{"formula": "HfMnGe", "sg": "P-62m", "case": "(10-10) surface, 5.7 Å film", "xc": "SevenNet-0 (machine-learned potential)", "surface energy [J/m²]": 2.0}
{"formula": "ZrInC2", "sg": "P2/m", "xc": "GGA-PBEsol", "mean distance from Zr to its 6 nearest neighbours [Å]": 2.324}
{"formula": "HfZrC2", "sg": "R-3m, rhombohedral", "case": "neutral missing Hf atom (VHf), under +1% of biaxial strain in the (0001) plane ({111} on the underlying cubic axes), 32-atom cell, from the pure elements", "xc": "MACE-MPA-0 (machine-learned potential)", "formation energy [eV]": 8.1}
{"formula": "Zr3TiO8", "sg": "I-42m", "xc": "GGA-PBE", "energy of mixing from ZrO2 and TiO2 in the P42/nmc structure [meV/atom]": -29.37}
{"formula": "In2AlPAs2", "sg": "Cm, monoclinic", "xc": "LDA", "remark": "without LO-TO splitting", "highest zone-center phonon frequency [cm⁻¹]": 416}
{"formula": "Ag3Cl2Br", "sg": "Immm, orthorhombic", "case": "(100) surface, 8.0 Å film", "xc": "HSE06@PBE", "ionization potential [eV]": 6.9}
{"formula": "GeSi5", "sg": "P3m1, trigonal", "case": "substitutional In on the Si site (InSi) (site 4 of 10), 10% In", "xc": "GGA-PBE", "calculated gap between filled and empty levels [eV]": 0.000}
{"formula": "RuCoNi", "sg": "P3m1, trigonal", "xc": "MACE-MPA-0 (machine-learned potential)", "volume [Å³ per atom]": 12}
{"formula": "ScGa3O6", "sg": "R3, rhombohedral", "xc": "GGA-PBE", "calculated band gap [eV]": 3.1}
{"formula": "wurtzite CdS", "sg": "P63mc, hexagonal", "case": "(10-10) surface, 3.6 Å film", "xc": "PBE0@PBE", "ionization potential [eV]": 6.7, "experiment": "CdS (P63mc): ionisation energy = 7.21 eV"}
{"formula": "wurtzite CdSe", "sg": "P63mc, hexagonal", "case": "(10-10) surface, 7.6 Å film", "xc": "HSE06@PBE", "electron affinity [eV]": 4.2, "experiment": "CdSe (wurtzite, P63mc): electron affinity = 4.95 eV (300 K)"}
{"formula": "B2PN", "sg": "P-4m2, tetragonal", "xc": "GFN1-xTB (tight binding)", "shear modulus (Hill average) [GPa]": 190.8, "Young's modulus (Hill average) [GPa]": 450.6, "energy of mixing from BN and BP in the F-43m structure [meV/atom]": 475.1}